low-density amorphous structure of InGaZnO4 at 5.53 grams per cubic centimetre, Ga atom (bonded to 4 O; to 5 O without the defect; 2.46 Å from the defect) at an O vacancy holding one H (charge +1; as H on metal; the missing O was bonded to 3 Ga and 1 Zn; nearest metals Ga at 2.1 Å, Zn at 2.2 Å, Ga at 2.4 Å, Ga at 2.5 Å and Ga at 3.1 Å); DFT (r2SCAN) (remark: such values missed their lab check; a learned potential made the glass; the structure isn't a minimum in HSE06); C_Q (e²qQ/h) of ⁷¹Ga: 12.4 MHz; electric-field-gradient (EFG) asymmetry η: 0.40
amorphous SiO2 surface with an OH density of 4.1 nm⁻², reaction O-H* + HfCl4 → O-HfCl3* + HCl at a full inhibitor layer of trimethoxy(propyl)silane (bound by Si(nPr)(OMe)3 + H* → SiC5H13O2* + CH4O; 2.8 per nm²), less one molecule per cell,, 10 Pa gas pressure, 1.45 nm² cell; transition-state theory on rev-vdW-DF2//r2SCAN+rVV10 (remark: not checked against measurements; an unconfirmed saddle; one patch of a glass that a learned potential made; the separated products may be too high; the slab has a lower form; with estimated vibrations); log₁₀ of the net reaction rate per surface site (s⁻¹) at 150 °C, side reactions ignored: 4.2; log₁₀ of the net reaction rate per surface site (s⁻¹) at 250 °C, side reactions ignored: 4.1; log₁₀ of the net reaction rate per surface site (s⁻¹) at 350 °C, side reactions ignored: 4.0